Al3Ga2Ca3 (P6_3/mmc, no. 194) was studied in r2SCAN meta-GGA, where its shear modulus of elasticity equals 34.5 GPa, its Young's modulus E equals 84.9 GPa, its ν equals 0.23, its crystallographic density D_x equals 3.13 g/cc, its modulus of hydrostatic compression equals 52.6 GPa and its universal anisotropic index equals 0.16.

Y3NiIn5 (P-62m) was studied in r2SCAN meta-GGA, where its bulk resistivity times mean free path along the axis where the product is largest equals 49.6 ×10⁻¹⁶ Ω m².

Within r2SCAN meta-GGA, NdAu2In4 (Pnma) is found to have a reflectivity (450 nm) of 66 %, a reflectivity (550 nm) of 63 %, a reflectivity (633 nm) of 62 % and a reflectivity (650 nm) of 62 %.

Within r2SCAN meta-GGA, LaOs2Al2B (P4/mmm) is found to have a color coordinate L* of 71, a colour parameter a* of -1, a b* of 5 and a chroma in the CIE L*a*b* colour space of 5.

Tl3Eu (Pm-3m, no. 221) was studied in r2SCAN meta-GGA, where its optical absorption per unit volume of a small spherical particle in water between 400 and 700 nm equals 20 μm²/μm³ and its optical absorption per unit volume of a small spherical particle in water between 700 and 1350 nm equals 2.2 μm²/μm³.

Hf2Rh5P (Pbam) was studied in r2SCAN meta-GGA, where its plasma frequency equals 0.77 eV, its rms electron group velocity at E_F equals 2.49 ×10⁵ m/s, its electrical resistivity times electron MFP equals 250 ×10⁻¹⁶ Ω m², its plasma frequency along the direction where it is lowest equals 0.61 eV, its maximum plasma frequency equals 0.90 eV and its resistivity scaling figure of merit ρλ for the best axis equals 194 ×10⁻¹⁶ Ω m².

IrSc6Ge2 (P-62m, no. 189) was studied in r2SCAN meta-GGA, where its reflectivity (450 nm) equals 42 %, its reflectivity (550 nm) equals 42 %, its reflectivity (633 nm) equals 41 % and its reflectivity (650 nm) equals 42 %.

Te3Se (Im-3m, no. 229) was studied in r2SCAN+rVV10, where its average QTAIM atomic volume of Te equals 30.2 Å³ and its average QTAIM atomic volume of Se equals 26.8 Å³.

Pt2NiHf (P4/mmm, no. 123) was studied in r2SCAN meta-GGA, where its minimum Hf–Pt interatomic distance equals 2.76 Å and its minimum Ni–Pt interatomic distance equals 2.76 Å.

MnPuO6H2 (Cm, no. 8) was studied in r2SCAN meta-GGA, where its volume equals 10.8 Å³ per atom.

Within r2SCAN+rVV10, C24H36CoN2O8 (P1, no. 1) is found to have a N 2p orbital occupancy per atom of 3.3, a N 2p-band center vs. VBM (occupied states) of -5.34 eV, a H 1s orbital occupancy per atom of 0.6, a H 1s-band center vs. VBM (occupied states) of -6.15 eV, a Co 3d orbital occupancy per atom of 7.3 and a Co 3d-band center vs. VBM (occupied states) of -1.72 eV.

Within r2SCAN meta-GGA, LuB3H12 (Fm-3c, no. 226) is found to have a Lu 5d orbital occupancy per atom of 1.6, a Lu 5d-band center vs. VBM (occupied states) of -2.59 eV, a Lu 4f orbital occupancy per atom of 14, a Lu 4f-band center vs. VBM (occupied states) of -2.46 eV, a B 2p orbital occupancy per atom of 2.7 and a B 2p-band center vs. VBM (occupied states) of -1.57 eV.

Within r2SCAN meta-GGA, K2S2O6 (P321, no. 150) is found to have an average QTAIM atomic volume of K of 20.1 Å³, an average QTAIM atomic volume of S of 5.7 Å³ and an average QTAIM atomic volume of O of 18.6 Å³.

AuPdRhLa (Pmmm, no. 47) was studied in r2SCAN meta-GGA, where its elastic constant C11 equals 172 GPa, its elastic constant C12 equals 100 GPa, its elastic constant C13 equals 98.7 GPa, its elastic constant C22 equals 181 GPa, its elastic constant C23 equals 102 GPa and its elastic constant C33 equals 170 GPa.

Within r2SCAN+rVV10 shifted to the HSE06 gap, K2GaAlSe4 (I-4) is found to have a static refractive index n(0) of 2.20, a high-frequency dielectric constant of 4.85, an index of refraction at 589 nm of 2.32, an optical birefringence (λ → ∞) of 0.137, an optical birefringence at 589 nm of 0.143 and a reciprocal dispersive power of 14.

Within r2SCAN meta-GGA, Au4Ag4La3 (Immm, no. 71) is found to have a La 5d orbital occupancy per atom of 2.2, an occupied La 5d band center relative to the Fermi level of -2.58 eV, a La 4f orbital occupancy per atom of 0.2, an occupied La 4f band center relative to the Fermi level of -2.34 eV, an Ag 4d orbital occupancy per atom of 9.8 and an occupied Ag 4d band center relative to the Fermi level of -4.89 eV.